Simulation summary

r²SCAN run on ZnAuF5 (space group P-1, No. 2) finished: bulk-to-shear modulus ratio = 1.95, longitudinal sound velocity = 3.29 km/s, transverse speed of sound = 1.82 km/s, mean sound speed = 2.03 km/s, Debye temp. = 251 K, glass limit of κ_lat = 0.67 W/mK
r²SCAN run on SrNi2B2 (space group Cmcm, No. 63) (remark: metallic, and in good metals electrons carry most of the heat) finished: bulk-to-shear modulus ratio = 2.18, longitudinal sound velocity = 5.55 km/s, transverse speed of sound = 2.96 km/s, mean sound speed = 3.31 km/s, Debye temp. = 400 K, glass limit of κ_lat = 1.1 W/mK
r²SCAN run on SrIrZn3 (space group P4/nmm, No. 129) (remark: metallic, and in good metals electrons carry most of the heat) finished: bulk-to-shear modulus ratio = 2.72, longitudinal sound velocity = 3.64 km/s, transverse speed of sound = 1.81 km/s, mean sound speed = 2.03 km/s, Debye temp. = 220 K, glass limit of κ_lat = 0.53 W/mK
r²SCAN run on La2ZnSi (space group P2_1/m, No. 11) (remark: metallic, and in good metals electrons carry most of the heat) finished: bulk-to-shear modulus ratio = 1.86, longitudinal sound velocity = 4.01 km/s, transverse speed of sound = 2.24 km/s, mean sound speed = 2.50 km/s, Debye temp. = 248 K, glass limit of κ_lat = 0.53 W/mK
r²SCAN run on Zn3Al24O40 (space group Cm, No. 8) (remark: metallic, and in good metals electrons carry most of the heat) finished: bulk-to-shear modulus ratio = 1.97, longitudinal sound velocity = 9.30 km/s, transverse speed of sound = 5.11 km/s, mean sound speed = 5.70 km/s, Debye temp. = 805 K, glass limit of κ_lat = 2.4 W/mK
r²SCAN run on 12H-Na2Ba6Ru2V2O17 finished: bulk-to-shear modulus ratio = 1.98, longitudinal sound velocity = 4.94 km/s, transverse speed of sound = 2.71 km/s, mean sound speed = 3.02 km/s, Debye temp. = 364 K, glass limit of κ_lat = 0.94 W/mK
r²SCAN run on YScCr2B8 (space group Pmc21) (remark: metallic, and in good metals electrons carry most of the heat) finished: bulk-to-shear modulus ratio = 0.99, longitudinal sound velocity = 10.2 km/s, transverse speed of sound = 6.67 km/s, mean sound speed = 7.31 km/s, Debye temp. = 1030 K, glass limit of κ_lat = 2.9 W/mK
r²SCAN run on ZrGa2 (space group Imma, No. 74) (remark: metallic, and in good metals electrons carry most of the heat) finished: bulk-to-shear modulus ratio = 1.56, longitudinal sound velocity = 5.49 km/s, transverse speed of sound = 3.23 km/s, mean sound speed = 3.58 km/s, Debye temp. = 411 K, glass limit of κ_lat = 0.99 W/mK
r²SCAN run on SrCuP (space group P6_3/mmc, No. 194) finished: bulk-to-shear modulus ratio = 1.39, longitudinal sound velocity = 5.39 km/s, transverse speed of sound = 3.27 km/s, mean sound speed = 3.61 km/s, Debye temp. = 392 K, glass limit of κ_lat = 0.88 W/mK
r²SCAN run on CoNi (space group R-3m) (remark: metallic, and in good metals electrons carry most of the heat) finished: bulk-to-shear modulus ratio = 2.25, longitudinal sound velocity = 6.23 km/s, transverse speed of sound = 3.29 km/s, mean sound speed = 3.68 km/s, Debye temp. = 498 K, glass limit of κ_lat = 1.5 W/mK
r²SCAN run on Ta2Cr3Ga (space group R-3m) (remark: metallic, and in good metals electrons carry most of the heat) finished: bulk-to-shear modulus ratio = 2.31, longitudinal sound velocity = 5.63 km/s, transverse speed of sound = 2.95 km/s, mean sound speed = 3.30 km/s, Debye temp. = 408 K, glass limit of κ_lat = 1.1 W/mK
r²SCAN run on CsRb2SiF7 (space group P4/mbm, No. 127) finished: bulk-to-shear modulus ratio = 1.97, longitudinal sound velocity = 3.55 km/s, transverse speed of sound = 1.96 km/s, mean sound speed = 2.18 km/s, Debye temp. = 251 K, glass limit of κ_lat = 0.62 W/mK
r²SCAN run on Ca2Ir3Ga (space group R-3m) (remark: metallic, and in good metals electrons carry most of the heat) finished: bulk-to-shear modulus ratio = 2.66, longitudinal sound velocity = 4.45 km/s, transverse speed of sound = 2.22 km/s, mean sound speed = 2.50 km/s, Debye temp. = 285 K, glass limit of κ_lat = 0.73 W/mK
r²SCAN+rVV10 run on Hf(SO4)2·4H2O (space group Fddd, No. 70) finished: bulk-to-shear modulus ratio = 2.95, longitudinal sound velocity = 5.49 km/s, transverse speed of sound = 2.65 km/s, mean sound speed = 2.98 km/s, Debye temp. = 430 K, glass limit of κ_lat = 1.4 W/mK
r²SCAN run on LaPdAuZn (space group R3m, No. 160) (remark: metallic, and in good metals electrons carry most of the heat) finished: bulk-to-shear modulus ratio = 2.95, longitudinal sound velocity = 3.60 km/s, transverse speed of sound = 1.74 km/s, mean sound speed = 1.96 km/s, Debye temp. = 210 K, glass limit of κ_lat = 0.51 W/mK
r²SCAN+U run on NaV(HPO4)2 (space group C2/c, No. 15) finished: bulk-to-shear modulus ratio = 2.16, longitudinal sound velocity = 6.18 km/s, transverse speed of sound = 3.31 km/s, mean sound speed = 3.70 km/s, Debye temp. = 491 K, glass limit of κ_lat = 1.4 W/mK